Within r2SCAN+rVV10, the (101) surface plane of KH4F5 [No. 88] is found to have a γ_surf of 0.2 J/m².

The (101) surface plane of cadmium iodide [No. 14] was studied in r2SCAN+rVV10 (remark: perhaps lowered by a distortion), where its γ_surf equals 0.2 J/m².

Within r2SCAN+rVV10, the (101) surface of CsTaN2 [I-42d] (remark: may be polar) is found to have a γ_surf of 1.5 J/m².

Within DFT-PBE, the (20-21) surface plane of Au2Ba [No. 191] is found to have a γ_surf of 0.5 J/m².

Within DFT-r2SCAN, the (10-11) surface of Pt3Te2 [R32] is found to have a γ_surf of 0.6 J/m².

Within DFT-r2SCAN, the (102) surface plane of Al2RaGe2 [No. 139] is found to have a γ_surf of 0.6 J/m².

Within DFT-PBE, the (114) surface plane of ZnPd2H2 [No. 139] is found to have a γ_surf of 0.8 J/m².

Within r2SCAN+rVV10, the (100) surface plane of SnTi3B [No. 221] is found to have a γ_surf of 2.1 J/m².